First-principles data

## Mg4Sn3Ge3O16 (P3m1), neutral vacancy on the magnesium sublattice (site 1 of 4), 26 atoms per supercell
GGA-PBEsol results
calculated widest gap near the Fermi level: 2.523 eV
calculated gap between filled and empty levels: 0.000 eV

## Sc3InGa2N6 (Amm2), neutral Ga vacancy (site 2 of 2), 24-atom cell
r²SCAN results
calculated widest gap near the Fermi level: 1.365 eV
calculated gap between filled and empty levels: 0.000 eV